DFT results

[hybrid DFT (HSE06)] beta-trisilicon tetranitride, Ta_{i}, charge -2, spin 1/2, about C1 symmetry, nucleus: N with 3 Si at 1.70 to 1.82 Å, 3.25 Å from the atom with the most spin (remark: a lower, rearranged state exists): principal ¹⁴N hyperfine value (smallest in size) = 3.81 MHz, principal ¹⁴N hyperfine value (middle in size) = 3.90 MHz, principal ¹⁴N hyperfine value (largest in size) = 6.33 MHz, core-polarization part of the isotropic ¹⁴N hyperfine coupling = -0.57 MHz
[hybrid DFT (HSE06)] orthorhombic disilicon dinitride oxide (Si2N2O) (Cmc21), (H_{i} + N_{O}) complex, charge +1, spin 1/2, about Cs symmetry, nucleus: N with 3 Si at 1.70 to 1.74 Å, 2.7 Å from the atom with the most spin, mean of 2 alike: principal ¹⁴N hyperfine value (smallest in size) = 1.37 MHz, principal ¹⁴N hyperfine value (middle in size) = 1.46 MHz, principal ¹⁴N hyperfine value (largest in size) = 21.9 MHz, core-polarization part of the isotropic ¹⁴N hyperfine coupling = -6.67 MHz
[hybrid DFT (HSE06)] wurtzite GaN (P63mc), vacancy of Ga next to a vacancy of N, charge +3, spin 3/2, about Cs symmetry, nucleus: N with 3 Ga at 1.93 to 1.94 Å, with the most spin, mean of 3 alike (remark: a state with opposed spins is lower; the ground state is unsure): principal ¹⁴N hyperfine value (smallest in size) = -1.85 MHz, principal ¹⁴N hyperfine value (middle in size) = -1.94 MHz, principal ¹⁴N hyperfine value (largest in size) = 37.1 MHz, core-polarization part of the isotropic ¹⁴N hyperfine coupling = -13.2 MHz
[hybrid DFT (HSE06)] wurtzite aluminium nitride (P63mc), (V_{Al} + C_{N}) complex, charge -1, spin 1/2, about Cs symmetry, nucleus: N with 4 Al at 1.88 to 1.90 Å, 2.91 Å from the atom with the most spin, mean of 2 alike (remark: this charge is never the stable one): principal ¹⁴N hyperfine value (smallest in size) = 1.30 MHz, principal ¹⁴N hyperfine value (middle in size) = 1.31 MHz, principal ¹⁴N hyperfine value (largest in size) = 7.67 MHz, core-polarization part of the isotropic ¹⁴N hyperfine coupling = -1.95 MHz